Ga2AlAsP4 (space group Amm2) by GGA-PBEsol → density of states within about 0.2 eV of the Fermi level 0.201 states/eV per atom, shear modulus (Hill average) 14.97 GPa, Young's modulus (Hill average) 40.79 GPa, Poisson's ratio (Hill average) 0.362, longitudinal speed of sound in a polycrystal 4.346 km/s, transverse speed of sound in a polycrystal 2.021 km/s
AgAl5 (space group P1), on the lattice of MgAl5 by MS-B86bl (remark: doubtful) → density of states within about 0.2 eV of the Fermi level 0.413 states/eV per atom
V4C3 (space group C2/m) by HSE12s → density of states within about 0.2 eV of the Fermi level 0.443 states/eV per atom
VAgAl2 (space group P4/mmm) by HISS+SOC → density of states within about 0.2 eV of the Fermi level 0.200 states/eV per atom
V2SiMoC4 (space group P3m1), -0.5% biaxial strain in the (0001) plane by GGA-PBEsol → density of states within about 0.2 eV of the Fermi level 0.522 states/eV per atom, energy relative to the unstrained cell 0.501 meV/atom, mean in-plane stress, positive in tension -1.281 GPa
Ta3ZrVN5 (space group P3m1), on the lattice of Ta3NbVN5 by r2SCAN+SOC → density of states within about 0.2 eV of the Fermi level 0.212 states/eV per atom
Ta2Se (space group P4/nmm), +3% biaxial strain in the (001) plane by HSE06+D3(BJ) → density of states within about 0.2 eV of the Fermi level 0.417 states/eV per atom, energy relative to the unstrained cell 40.36 meV/atom, mean in-plane stress, positive in tension 11.71 GPa
Cu6MgAl (space group P-6m2) by HSE (remark: doubtful) → density of states within about 0.2 eV of the Fermi level 0.263 states/eV per atom
TiVCr4 (space group F-43m), on the lattice of TiTaCr4 by HSE → density of states within about 0.2 eV of the Fermi level 0.440 states/eV per atom
Nb3W5 (space group Im-3m), on the lattice of V3W5 by HSE → density of states within about 0.2 eV of the Fermi level 0.343 states/eV per atom
MnPd5 (space group P-62m), +6.75% shear strain between [1-100] and [11-20] by vdW-DF2 (remark: not the ground state) → density of states within about 0.2 eV of the Fermi level 1.059 states/eV per atom, spin polarisation near the Fermi level 12.81 %, largest spin moment on one atom 4.051 μB
TiRhSn (space group P63/mmc) by r²SCAN → density of states within about 0.2 eV of the Fermi level 0.648 states/eV per atom, Drude plasma energy (mean over directions) 5.171 eV, Drude plasma energy (in the basal plane) 3.579 eV, Drude plasma energy (along c) 7.390 eV, resistivity times mean free path, ρλ (mean over directions) 9.963 10⁻¹⁶ Ω m², resistivity times mean free path, ρλ (in the basal plane) 19.98 10⁻¹⁶ Ω m²
V2MoZn (space group P4/nmm) by r2SCAN+D3(BJ) → density of states within about 0.2 eV of the Fermi level 0.697 states/eV per atom, spin polarisation near the Fermi level 32.37 %, largest spin moment on one atom 1.322 μB
GeSi2C2Sn (space group P3m1), +1.8% shear strain between [1-100] and [11-20] by MVS → density of states within about 0.2 eV of the Fermi level 0.112 states/eV per atom
HfZrTi2N4 (space group Pmm2) by r2SCAN+D3(BJ)+SOC → density of states within about 0.2 eV of the Fermi level 0.277 states/eV per atom
TiCuZnAl (space group F-43m), on the lattice of TiPdZnAl by HSE → density of states within about 0.2 eV of the Fermi level 0.372 states/eV per atom, mean Fermi velocity 4.628 10⁵ m/s
Ga2Al2N3As (space group Cm) by GGA-PBEsol → density of states within about 0.2 eV of the Fermi level 0.089 states/eV per atom
anti-CdI2-type Ti2O, +1% uniaxial strain along [1-100] by HSE → density of states within about 0.2 eV of the Fermi level 0.246 states/eV per atom, mean Fermi velocity 5.355 10⁵ m/s, energy relative to the unstrained cell 1.122 meV/atom, uniaxial stress, positive in tension 3.056 GPa
CaZrCo2 (space group P4/mmm) by vdW-DF-cx (remark: doubtful) → density of states within about 0.2 eV of the Fermi level 0.663 states/eV per atom, mean Fermi velocity 2.879 10⁵ m/s
LuTiSi (space group P4/nmm), on the lattice of LuTiGe by r2SCAN+SOC → density of states within about 0.2 eV of the Fermi level 0.785 states/eV per atom
TiAgB (space group Cmcm), +2.4% biaxial strain in the (100) plane, other dimensions held by AM05 → density of states within about 0.2 eV of the Fermi level 0.462 states/eV per atom
MnSeTe (space group P3m1) by r2SCAN+rVV10 → density of states within about 0.2 eV of the Fermi level 0.357 states/eV per atom, mean Fermi velocity 5.230 10⁵ m/s, spin polarisation near the Fermi level 63.34 %, largest spin moment on one atom 3.600 μB
VMoN (space group P4/nmm), on the lattice of NbMoN by AM05 → density of states within about 0.2 eV of the Fermi level 0.683 states/eV per atom
Cr2Ta2C3 (space group C2/m), +2% biaxial strain in the (010) plane by LDA → density of states within about 0.2 eV of the Fermi level 0.491 states/eV per atom
NbMoSi4 (space group C2/m) by rev-vdW-DF2 → density of states within about 0.2 eV of the Fermi level 0.285 states/eV per atom
Si2GeSn (space group P3m1) by r2SCAN+SOC → density of states within about 0.2 eV of the Fermi level 0.015 states/eV per atom
HfPd3Zn2 (space group P4/mmm), on the lattice of NbPd3Zn2 by GGA-PBEsol → density of states within about 0.2 eV of the Fermi level 0.364 states/eV per atom, Drude plasma energy (mean over directions) 5.675 eV, Drude plasma energy (in the basal plane) 5.583 eV, Drude plasma energy (along c) 5.853 eV, resistivity times mean free path, ρλ (mean over directions) 11.42 10⁻¹⁶ Ω m², resistivity times mean free path, ρλ (in the basal plane) 11.19 10⁻¹⁶ Ω m²
MnSeF (space group P3m1), +1.5% shear strain between [11-20] and [1-100] by r2SCAN+rVV10 → density of states within about 0.2 eV of the Fermi level 0.325 states/eV per atom, mean Fermi velocity 3.208 10⁵ m/s, spin polarisation near the Fermi level 99.98 %, largest spin moment on one atom 3.978 μB, energy relative to the unstrained cell 0.250 meV/atom, shear stress 0.328 GPa
ZrPd3 (space group Pm-3m) by HSE → density of states within about 0.2 eV of the Fermi level 0.341 states/eV per atom, mean Fermi velocity 2.949 10⁵ m/s
Sc2S (space group P-3m1), +1.2% uniaxial strain along [1-100] by HSE → density of states within about 0.2 eV of the Fermi level 0.807 states/eV per atom, mean Fermi velocity 2.855 10⁵ m/s, energy relative to the unstrained cell 0.241 meV/atom, uniaxial stress, positive in tension 1.030 GPa
HfAu4Ag (space group C2/m) by HSE (remark: doubtful: the cell's symmetry or starting geometry may have kept it from a lower structure) → density of states within about 0.2 eV of the Fermi level 0.426 states/eV per atom
Pd2AuZn3 (space group P4/mmm) by HISS → density of states within about 0.2 eV of the Fermi level 0.202 states/eV per atom